Simulation summary

Within PBEsol on rescaled r2SCAN geometries (VASP), Si-site Zr substitution at the I3 (T2) fault lying in the (0001) plane of Si [#194] (defect charge of 0) (remark: not checked against measurements) is found to have a ΔE$_{seg}$ (site adjacent to the fault plane, nearest position, negative = segregation favored) of 0.577 eV and a minimum segregation energy among sites near the fault, negative if attractive of -0.022 eV. An O atom (bonded to 1 In and 3 Zn; 3.47 Å from the defect) at interstitial H (charge -1; as H on metal; nearest metals Zn at 1.6 Å, Zn at 1.8 Å, In at 2.9 Å, Zn at 3.0 Å and In at 3.3 Å) in a-In–Ga–Zn–O with cation ratio In:Ga:Zn = 1:1:4 was studied in HSE06 on r2SCAN geometries (remark: such values missed their lab check; a learned potential made the glass; usually not the lowest form at this charge), where its oxygen-17 quadrupolar coupling C_Q equals -4.21 MHz. H interstitial near the amorphous Al$_2$O$_3$/amorphous InGaZn$_4$O$_7$ interface (1.5 Å deep in the amorphous Al$_2$O$_3$ measured from interface #2, number of bonds: 1 to O for charge +1 e, 2 to In for charge -1 e) was studied in HISS (remark: one site in one model; shallow levels aren't counted), where its thermodynamically stable charge state for all Fermi levels in the gap of amorphous InGaZn$_4$O$_7$ equals 1 e. A free-standing 0.75 nm thick (110) film of CoSi2 [Fm-3m] (4 atomic layers, with 5 Cl atoms/nm² adsorbed in an ordered layer on the top face, 300 K, current along [1-10]) was studied in RPBE on rescaled r2SCAN geometries (remark: not checked against measurements), where its conductance per unit width in the ballistic limit (Fermi energy shifted by -0.2 eV) equals 4.82 G₀/nm, its conductance per unit width in the ballistic limit (Fermi energy shifted by -0.1 eV) equals 5.16 G₀/nm, its conductance per unit width in the ballistic limit (Fermi energy shifted by +0.1 eV) equals 4.83 G₀/nm and its conductance per unit width in the ballistic limit (Fermi energy shifted by +0.2 eV) equals 4.76 G₀/nm. An O atom (bonded to 3 In and 1 Zn; 3.08 Å from the defect) at an O vacancy (charge 0; the missing O was bonded to 4 In; nearest metals In at 1.6 Å, In at 2.0 Å, In at 2.2 Å, In at 2.6 Å and Ga at 3.7 Å) in a-In–Ga–Zn–O with cation ratio In:Ga:Zn = 4:1:1 was studied in r²SCAN (remark: not checked against measurements; a learned potential made the glass; it may ionize in a larger cell; with the core hole its sign may differ), where its initial-state oxygen 1s core-electron binding energy minus its mean value in the film without defects equals 0.11 eV and its initial-state O 1s core-level binding energy shift relative to the same atom in the defect-free structure equals 0.17 eV. perovskite BaTiO3 ((001) film at +3% biaxial strain, space group Amm2, pseudocubic axes a ≤ b) was studied in PBEsol (remark: not checked against measurements), where its mean Ti polar displacement along the a axis equals 0.179 Å, its average polar displacement of Ti along b equals 0.179 Å and its site-averaged Ti polar displacement δ$_c$ equals 0.000 Å. Within rev-vdW-DF2, the elementary step SiH$_3$OC(CF$_3$)(CHC(CF$_3$)(O))* → SiH$_3$* + hfac* over Rh(111) (hfac: hexafluoroacetylacetonate) (remark: this method missed its lab check; it probably has a faster way to split; only an estimate, as no saddle converged; a reactant or product has no intact minimum) is found to have an E$_{TS}$ − E(gas-phase reactant) of -0.32 eV. Within r2SCAN on PBEsol geometries, substitutional Zn (W site) at the 1/2⟨111⟩ dislocation of edge character in W [#229] (Burgers vector b = 1/2⟨111⟩, ξ = ⟨112⟩, glide on (110), linear defect density of 1 per 7.7 Å) (remark: this method missed its lab check) is found to have a binding energy to the dislocation (positive = attractive) of 1.22 eV. Within r2SCAN ΔSCF, an added O atom (bonded to 4 Ti at 1.90 to 1.91 Å; 3.2 Å into the electrode from the electrode's outer plane) at interstitial O (3.2 Å into the electrode from the electrode's outer plane) in a stack of sandwich of non-crystalline Al$_2$O$_3$ between TiN(001) slabs (oxygen content raised by 5.2 atoms per nm²) (remark: atoms' shifts narrowly missed their lab check; one small model of the interface; the stack has a lower, rebuilt form; the shift's zero is unsure by a few tenths of an eV; includes this model's interface dipole) is found to have an O 1s XPS chemical shift from the mean binding energy 3–5.5 Å from the metal electrode in defect-free amorphous Al$_2$O$_3$ of -0.31 eV. Within r2SCAN+rVV10 on r2SCAN geometries, interstitial Ru in Si-rich a-SiN:H (13 at.% H) (charge state +1, E$_F$ at midgap, averaged over the lowest-energy site of each cell) (remark: not checked against measurements; the glass is a bond-switching model) is found to have a solution energy referenced to bulk Ru of 1.51 eV and a solution energy (atomic Ru reference) of -5.17 eV. Within LDA, polar Pca2₁ ZrO$_2$ containing B on 6.25% of cation sites together with compensating O-site vacancies on 1.56% of O sites (fully relaxed, one Zr$_{30}$B$_2$O$_{63}$ special quasirandom structure (SQS), single-domain, x_1 along the long axis and x_3 along P, with P referenced to fluorite) (remark: not checked against measurements) is found to have an elastic tensor component C$_{44}$ of 70 GPa, an elastic tensor component C$_{55}$ of 78 GPa and an elastic tensor component C$_{66}$ of 110 GPa. Within ωB97M-V/SMD//B3LYP-D4 with no outer waters, F⁻ coordination to aqueous [VF$_4$(H$_2$O)$_2$]⁻ that releases H$_2$O and forms [VF$_5$(H$_2$O)]²⁻ (remark: this method missed its lab check; the method's mean absolute error on like measurements is 8.1 log units) is found to have a log10 K$_{assoc}$ at T = 25 °C of 9.1 and a standard Gibbs free energy of reaction at 25 °C of -52.0 kJ mol⁻¹. An F atom (bonded to H, and to Ru of the surface; donating an H bond to O) of intact adsorbed HF on O-precovered Ru(0001) (0.25 ML, hcp sites, 2×2) (adsorbed at a surface density of 0.99 × 10¹⁴ per cm²) was studied in r2SCAN on r2SCAN+rVV10 geometries, where its Bader charge on F in the ground state equals -0.78 e, its Bader charge on F in the core-hole state, including the charge of the hole equals -0.28 e and its Bader electrons gained by the adsorbate upon core-hole creation (overestimates the charge transfer) equals 0.27. Within rev-vdW-DF2, TiCpCl3 adsorbed on Al-terminated γ-TiAl(110) is found to have a shortest Cl–Al bond length between adsorbate and surface of 2.45 Å, a longest Ti-C bond length in the adsorbate of 2.38 Å, a length of the longest C-C bond within the adsorbed species of 1.42 Å and a longest Ti-Cl bond length in the adsorbate of 2.38 Å. Within ωB97X-D3(BJ), gaseous Co(NMe2)⁺ (quartet, cation of: (dimethylamido)cobalt) is found to have a net Hirshfeld charge on the Co atom of 0.71 e, a Hirshfeld charge of the dimethylamido group of 0.29 e, a Hirshfeld spin population ρ$_{spin}$(Co) of 2.25 and a Hirshfeld spin population on the dimethylamido ligand of 0.75. Within r2SCAN+rVV10, the etch step *Hf + *OH + HF(g) + H2O(g) → *Hf-F + H2O(g) + H2O(g) (HF turning OH into H2O, with H2O as the proton's relay) on hydroxylated monoclinic HfO2(-111), with 2.3 terminal OH and 2.3 bridging OH per nm² (1.31 nm² cell) (remark: not checked against measurements; no saddle was found; the barrier from the intact adsorbed state is unknown) is found to have an E$_a$ from the initial state of the path of 0.00 eV.